Calculated properties

twin boundary on the (50-51) plane of WC-type MoP
functional: PBEsol + Landauer transport
remark: the same calculation in r2SCAN missed its lab check on pure metals' clean boundaries; a lower structure may exist
specific resistance: 2.14 fΩ m²
mean electron reflection probability: 57.2 %
Landauer conductance per area: 0.2673 ×10¹⁵ S/m²